DFT results

When vacancy-mediated manganese diffusion in cubic HfC in Fm$\bar{3}$m, No. 225 (occupying the C lattice site, associated with a missing C atom) is calculated with optB86b-vdW on r2SCAN geometries (remark: the same calculation in r2SCAN missed its lab check), the E$_{a}$ for diffusion at constant c$_{v}$ is 2.21 eV. When vacancy-mediated rhenium diffusion in tetragonal WSi$_{2}$ in I4/mmm, No. 139 (occupying the W lattice site, associated with a missing W atom) is calculated with optB86b-vdW on r2SCAN geometries (remark: the same calculation in r2SCAN missed its lab check; may not be converged with the cell's size; a structure wasn't relaxed in its final electronic state; an upper bound), the E$_{a}$ for diffusion at constant c$_{v}$ is 6.48 eV. We ran PBEsol on r2SCAN geometries on Cd migration by the vacancy mechanism in NbN in P-6m2 (on N's site, paired with a vacancy of N) (remark: the same calculation in r2SCAN missed its lab check; an upper bound; a structure wasn't relaxed in its final electronic state) and found that its E$_{a}$ for diffusion at constant c$_{v}$ is 2.01 eV. When vacancy-mediated palladium diffusion in hexagonal MoC in P$\bar{6}$m2, No. 187 (occupying the Mo lattice site, associated with a missing Mo atom) is calculated with RPBE on r2SCAN geometries (remark: the same calculation in r2SCAN missed its lab check), the E$_{a}$ for diffusion at constant c$_{v}$ is 2.40 eV.